Calculated properties

formula	case	theory	remark	result
α-quartz SiO<sub>2</sub>	germanium–hydrogen complex (Ge<sub>Si</sub>–H<sub>i</sub>), charge 0, spin 1/2, about C1 symmetry, nucleus: Ge with 3 O at 1.74 to 1.80 Å, part of the defect and with the most spin	DD-PBE0 on HSE06 geometries	this charge is never the stable one	C<sub>Q</sub>(⁷³Ge) -17.1 MHz; net spin within the atom's Voronoi cell 0.557 electrons
a-InGaZnO<sub>4</sub> (cooling rate 270 K/ps)	In atom (neighbours O at 2.09, 2.15, 2.18, 2.36, 2.36 and 2.41 Å; nearest metal Zn at 2.93 Å; 5.06 Å from the defect) at an O vacancy holding one H (charge 0; as H on metal; the missing O was bonded to 1 In, 1 Ga and 2 Zn; nearest metals Ga at 1.8 Å, Zn at 2.1 Å, In at 2.4 Å, Zn at 2.6 Å and Ga at 2.6 Å)	LAK on r2SCAN geometries	not checked against measurements; a learned potential made the glass; the isotropic part lacks core polarization; this form is never the stable one in HSE06	isotropic hyperfine constant A<sub>iso</sub> of ¹¹⁵In 34.7 MHz; principal value of A(¹¹⁵In) with the smallest magnitude 33.4 MHz; intermediate-magnitude principal value of the ¹¹⁵In hyperfine tensor 33.6 MHz; ¹¹⁵In hyperfine interaction along the principal axis of strongest coupling 37.0 MHz